Computed values

GGA-PBEsol predicts that a (110) slab of AuPdScZn (F$\bar{4}$3m) (13.5 Å thick layer) has a work function of 4.12 eV.

r2SCAN-L gives InAl4GaSe5S (Cm) a hole mass (harmonic mean over directions) of 0.484 m_e.

r2SCAN meta-GGA gives a neutral S vacancy (site 7 of 10) in TiSn3NbS10 (P3m1) (45-atom cell, from the pure elements) (remark: doubtful: it includes the strain energy of another functional's geometry) a formation energy of 1.77 eV.

WC predicts that Cd$_{3}$Se$_{2}$Te$_{3}$Zn$_{2}$ (Cm) has a hole mass (harmonic mean over directions) of 0.156 m_e and an energy of mixing from Cd3Zn2Se5 and Cd3Zn2Te5 in the Cm structure of 11.04 meV/atom.

r2SCAN meta-GGA gives a neutral tin self-interstitial in Ag$_{4}$GaSn (C2/m) (24-atom simulation cell) a density of states within about 0.4 eV of the Fermi level of 0.272 states/eV per atom.

r2SCAN meta-GGA gives a neutral H interstitial in Ta6CoSn2 (P31m) (27-atom cell, from the pure elements) a formation energy of -0.02 eV.

r2SCAN meta-GGA predicts that lutetium on the tantalum site in O$_{8}$Ta$_{2}$Zn$_{3}$ (C2/c) (1/4 substitution) has a net spin moment of the cell of 2 μB and a largest spin moment on one atom of 0.651 μB.

HSE06+D3(BJ) gives Hf$_{3}$S$_{2}$Se$_{8}$Ta$_{2}$ (P1) a density of states within about 0.4 eV of the Fermi level of 0.214 states/eV per atom.

r2SCAN+SOC gives a neutral Cu vacancy in Ag2CuAl (P2/m) (32-atom cell) a density of states within about 0.4 eV of the Fermi level of 0.269 states/eV per atom.

r2SCAN meta-GGA predicts that a (100) slab of Cs$_{2}$F$_{5}$OV (I4mm) (9.3 Å thick layer) has a computed smallest direct gap of 2.959 eV.

GGA-PBEsol gives a (101) slab of Ir$_{5}$Mo$_{4}$V (P4/mmm) (10.8 Å thick layer) a work function of 4.52 eV.

r2SCAN meta-GGA predicts that the neutral platinum vacancy (site 3 of 4) in Ca$_{2}$P$_{3}$Pt$_{7}$Sc (I$\bar{4}$m2) (26-atom simulation cell) has a largest shift of a host atom of 0.090 Å.